Simulation summary

DFT (PBEsol) gives hafnium(IV) nitride (space group No. 62) a ΔEf of -1.74 eV/atom.
PET-OMat-S (machine-learned potential) gives In₂MgSr₈ (space group No. 71) a ΔEf of -0.14 eV/atom.
hybrid DFT (HSE06) gives ZnPtSr₂ (space group No. 38) (remark: doubtful: it includes the strain energy of another functional's geometry) a ΔEf of -0.60 eV/atom.
vdW-DF-cx gives Al₂OsB₂ (space group No. 127) (remark: doubtful: it includes the strain energy of another functional's geometry) a ΔEf of -0.25 eV/atom.
hybrid DFT (HSE06) predicts that ZnMg₂Ba₃ (space group No. 123) (remark: doubtful: it includes the strain energy of another functional's geometry) has a ΔEf of -0.09 eV/atom.
BEEF-vdW predicts that Ga₂PdY₂ (space group No. 12) (remark: doubtful: it includes the strain energy of another functional's geometry) has a ΔEf of -0.76 eV/atom.
MS1 gives ZrRb₂Br₅Cl (space group No. 107) a ΔEf of -1.85 eV/atom.
DFT-LDA gives VLiF₄ (space group No. 65) (remark: doubtful: it includes the strain energy of another functional's geometry) a ΔEf of -3.04 eV/atom.
OFR2 predicts that Nb₃HfC₂N₂ (space group No. 8) (remark: doubtful: it includes the strain energy of another functional's geometry) has a ΔEf of -1.12 eV/atom.
DFT (PBEsol) predicts that La5Y3Bi4As2Te2 (space group Cm) has a ΔEf of -1.27 eV/atom.
DFT-LDA predicts that ZrHf₂Se₄Te₂ (space group No. 8) (remark: doubtful: it includes the strain energy of another functional's geometry) has a ΔEf of -1.18 eV/atom.
DFT-LDA predicts that CrB-type VB (space group Cmcm) has a ΔEf of -0.91 eV/atom. As measured, VB (Cmcm) has a formation enthalpy of -138.49 kJ/mol, or -0.71768 eV/atom (298 K).